Q: What does LDA give for the cesium lutetium oxide CsLuO2 (P6_3/mmc) (remark: doubtful: it includes the strain energy of another functional's geometry)?
A: The E_f is -2.94 eV per atom.

Q: What does r²SCAN give for Ti6RhTe2 (P-62m)?
A: The resistivity ρ at 300 K is 82.3 uOhm cm.

Task: estimate the PET-OMAD-S (machine-learned potential) result for the gallium aluminum arsenide GaAl2As3 (I-4m2) (under biaxial strain of -2.4% in the (110) plane).
Answer: strain energy E_s 8.580 meV atom⁻¹ and mean in-plane stress (negative in compression) -2.552 GPa

Q: What does GGA-PBEsol give for the tin titanium selenide SnTi2Se6 (R-3)?
A: The D(E) averaged from about 0.2 eV below to about 0.2 eV above E_F is 0.376 states/eV per atom.

Task: estimate the GGA-PBEsol result for ordered Na0.5Li0.5CuBr2 (I222) (remark: doubtful: it relaxed to a cell whose proportions differ from the given one's by over 8%).
Answer: cell volume per atom 24.6 Å³ per atom

Q: What does r2SCAN+D3(BJ)+SOC give for LaAg2Al2 intermetallic (I4/mmm) (uniaxial strain ε = +3% along [110])?
A: The D(E) averaged from about 0.2 eV below to about 0.2 eV above E_F is 0.524 states/eV per atom, the strain energy E_s is 3.914 meV atom⁻¹ and the tension-positive uniaxial stress is 1.950 GPa.

Q: What does r²SCAN give for ordered Si0.25Ge0.75 (R3m) (under biaxial strain of +1.5% in the (0001) plane) (remark: without LO-TO splitting)?
A: The top zone-centre optical mode is 401 cm-1.

Task: estimate the r²SCAN result for the strontium calcium silver phosphide SrCaAgP (F-43m) (remark: doubtful: the gap is so narrow that the bands may be inverted).
Answer: average electron effective mass 0.17 mₑ

Q: What does LDA give for SrNiAuZn2 intermetallic (Cmcm) (remark: doubtful)?
A: The D(E) averaged from about 0.2 eV below to about 0.2 eV above E_F is 0.505 states/eV per atom.

Task: estimate the HSE result for TiHf2Ga intermetallic (P4/mmm).
Answer: calculated band gap 0.00 eV

Q: What does r²SCAN give for C49 hafnium disilicide (Cmcm) (under biaxial strain of +1% in the (010) plane) (remark: without LO-TO splitting)?
A: The top zone-centre optical mode is 442 cm-1.

Q: What does PET-MAD-S 1.6 (machine-learned potential) give for the strontium palladium lithium nitride Sr2PdLiN (P4/mmm)?
A: The B_0 is 49 GPa.

Q: What does HSE12 give for Mg2AsH (R-3m)?
A: The calculated smallest direct gap is 3.258 eV.

Task: estimate the PET-OMat-S (machine-learned potential) result for Ce3Tl3Se2STe3 (Cm).
Answer: Hill shear modulus 16.52 GPa, Young's modulus (Voigt–Reuss–Hill average) 41.57 GPa, ν (Hill average) 0.258, v_L (polycrystal) 2.802 km/s, polycrystalline transverse sound velocity 1.600 km/s and Debye temperature from elastic wave velocities 162.7 K

Q: What does PET-OMAD-S (machine-learned potential) give for VCr intermetallic (Pm-3m)?
A: The polycrystalline transverse sound velocity is 2.258 km/s and the Debye temperature from elastic wave velocities is 334.2 K.

Task: estimate the M08-SO result for Na3InP2O8 (C2/m).
Answer: calculated band gap 8.42 eV